amorphous indium-zinc oxide (1:3 In:Zn), O atom (bonded to 1 In and 3 Zn; 3.78 Å from the defect) at an O vacancy holding one H (charge +1; as H on metal; the missing O was bonded to 3 In and 1 Zn; nearest metals Zn at 2.0 Å, In at 2.1 Å, In at 2.2 Å, In at 2.7 Å and Zn at 2.8 Å) by r²SCAN (remark: not checked against measurements; a learned potential made the glass; without the cell's charged background, about 0.2 eV higher per unit of positive charge; with the core hole its sign may differ) -> initial-state O 1s binding-energy shift (relative to its element's mean in the defect-free film) 0.30 eV, initial-state O 1s binding-energy shift (relative to the same atom without the defect) 0.12 eV
SiHF adsorbed on Si/Ti-terminated C54-TiSi2(131) (axes a < b < c) by rev-vdW-DF2 (remark: some starts fell apart, so it may be short-lived) -> net Bader charge on the adsorbate -0.44 e, work function change on adsorption (one adsorbate per 1.11 nm²) 0.39 eV, highest harmonic wavenumber of the adsorbate 1329 cm-1
polar orthorhombic (Pca21) HfO2 with Ce on 12.5% of the cation sites, biaxially strained (-2%) (111) film, one Hf28Ce4O64 special quasi-random supercell, monodomain state, direction 1 the long axis and direction 3 the polar axis, with P measured from fluorite by r2SCAN+rVV10 (remark: not checked against measurements) -> elastic constant C44 93 GPa, elastic constant C55 94 GPa, elastic constant C66 132 GPa
gas-phase dissociative electron attachment e⁻ + YMe3 → YMe2⁻ + CH3 by B2GP-PLYP-D3(BJ)//ωB97X-D3(BJ) (remark: not checked against measurements) -> thermochemical threshold energy at 0 K 1.80 eV